First-principles data

Ni(CH2CHCH2)Cp adsorbed on Ni/Si-terminated NiSi(111) precovered with 13.0 Si per nm², 1.16 nm² cell by RPBE//rev-vdW-DF2 (remark: the same calculation in rev-vdW-DF2 missed its lab check on clean surfaces) => formation energy (against Ni(CH2CHCH2)Cp(g)) 0.35 eV
reaction Co(acac)* + H* → Co* + Hacac* on Al/Co-terminated CoAl(110), Hacac: acetylacetone (enol), acac: acetylacetonate by r2SCAN+rVV10//rev-vdW-DF2 (remark: the same calculation in rev-vdW-DF2 missed its lab check; the energy of spin polarization is rev-vdW-DF2's; the program warned about an electronic state; may be too high, as its change with spin is borrowed; only an estimate, as no saddle converged; the slab's lower magnetic state isn't used) => activation barrier from the separately adsorbed reactants 2.71 eV
amorphous HfO2 film surface with an areal OH density of 6.7/nm², reaction Hf(NMe2)4 → HfC8H24N4(H)* (in which the surface's O-H bond parts, with what it took from the surface in brackets; Hf(NMe2)4 = tetrakis(dimethylamido)hafnium) at a full inhibitor layer of trimethoxy(propyl)silane (bound by Si(nPr)(OMe)3 + H* → SiC5H13O2* + CH4O; 2.5 per nm²), less one molecule per cell,, 1.19 nm² cell by r2SCAN+rVV10 (remark: one patch of a glass that a learned potential made) => reacting N-H distance at the transition state 1.48 Å, reacting O-H distance at the transition state 1.10 Å
clean (110)-oriented RuAl surface, C atom (in C6H15NSi; bonded to H, N and 2 C; one of 2 alike) of reacted SiH3(NiPr2) (split into C6H15NSi (on Al and Ru) and 2 × H (on Ru)), coverage 1.00 per nm² by r2SCAN on r2SCAN+rVV10 geometries (remark: other products may be lower) => Bader charge of C (ground state) 0.35 e, Bader charge of C (with the core hole, counting its charge) -0.74 e, adsorbate's gain of Bader electrons with the core hole (which overstates the charge transfer) 0.57, range of the initial-state C 1s shifts over the like atoms (highest less lowest) 0.18 eV